Calculated properties

DFT (LDA) predicts that tetragonal BiSbV2O8 [I-4] has a theoretical band gap of 1.32 eV. DFT-PBEsol predicts that a (100) film of TiNi2Al5 (about 8 Å thick (on the ordered crystal's own axes), with Si for the outermost Al) has a mean distance to the nearest neighbour of 2.453 Å, a height between the outermost atoms of 6.029 Å and a distance from a replaced site to the nearest atom of the rest of the film of 2.350 Å. r2SCAN+rVV10 predicts that Re incorporated on the Mn sublattice in cubic MnAl12 [Im-3] (on 1 of 4 sublattice sites) has a density of states within about 0.4 eV of the Fermi level of 0.266 states/eV per atom. DFT-HSE06 predicts that a (100)-oriented surface of orthorhombic CuZn2Al [Pmmn] (8.6 Å thick film) has a work function of 4.46 eV. DFT-PBEsol predicts that a neutral Ir-site vacancy in tetragonal Sr2IrN2 [I4/mmm] (calculated in a cell of 25 atoms) has a density of states within about 0.4 eV of the Fermi level of 0.452 states/eV per atom. MS-PBEl gives a (110)-oriented surface of tetragonal platinum silicide [I4/mcm] (11.6 Å thick film) a theoretical band gap of 0.00 eV. In the lab, bulk PtSi (B31, Pnma) shows a band gap of 0 eV (a metal, no gap). optB88-vdW predicts that TiNb5Ge3 [R3] has a theoretical band gap of 0.00 eV. DFT-r2SCAN predicts that the (100) surface of Fr2TaOCl5 [I4mm] (10.6 Å film) has a surface energy of 0.11 J/m2.